Simulation summary

Ga<sub>2</sub>AlN<sub>2</sub>As (P3m1, No. 156), at 2 GPa | HSE06 | calculated band gap 0.00 eV
HfTi3Zr4N2 (Fmmm) | PBEsol (remark: without LO-TO splitting) | top optical phonon 543 cm⁻¹